| Formula | Symmetry | Case | Theory | Computed lowest direct band-gap energy E_dir [eV] | observed |
|---|---|---|---|---|---|
| monoclinic ZnGeCl6 | C2 | - | PBEsol+D3(BJ) | 2.471 | - |
| rhombohedral cesium dichloroiodide (CsICl2) | R-3m | (11-20) surface plane, thickness t = 9.0 Å | PBE+D3 | 2.241 | - |
| monoclinic bismuth disulfide (BiS2) | C2/m | (001) surface plane, thickness t = 4.4 Å | r2SCAN | 1.895 | - |
| trigonal indium gallium aluminum arsenide InGaAlAs3 (11-20) surface | P3m1 | thickness t = 6.2 Å | HSE06@PBE | 1.213 | - |
| ordered Mg0.5Zn0.5O | - | (001)-oriented slab, film thickness ~11 Å | HSE06 | 4.417 | - |
| rhombohedral BiSbSeTe2 | R3m | freestanding sheet, 2-layer-thick film | PBE0@PBE | 1.174 | - |
| orthorhombic indium(I) iodide (InI) | Cmcm | (001) surface plane, thickness t = 7.0 Å | PBE | 1.991 | - |
| rhombohedral zinc indium aluminum sulfide ZnInAlS4 (11-20) surface | R3m | thickness t = 9.9 Å | HSE06 | 2.288 | - |
| rhombohedral ordered InP0.5Sb0.5 (11-20) surface | R3m | thickness t = 6.6 Å | PBEsol | 0.542 | - |
| rhombohedral ordered ZnS0.5Se0.5 (11-20) surface | R3m | thickness t = 5.8 Å | r2SCAN+rVV10 | 2.687 | - |
| AgTlSe | Pnma | - | HSE06@PBE | 1.182 | - |
| diamond cubic Si | Fd-3m | (110) surface, 5.8 Å film, hydrogen-capped | HSE06 | 2.197 | bulk Si (Fd-3m): smallest direct gap = 3.4 eV (300 K) |